{"compound": "Ge3SiSn2", "space_group": "P1", "system": "Bi incorporated on the Ge sublattice (site 3 of 6), 1 in 12", "method": "LDA", "calculated highest occupied to lowest unoccupied eigenvalue gap [eV]": 0.000}
{"compound": "Ge2Si5", "space_group": "I-4m2", "system": "neutral vacancy on the Ge sublattice (site 1 of 2), 70-atom cell", "method": "LDA", "calculated highest occupied to lowest unoccupied eigenvalue gap [eV]": 0.000}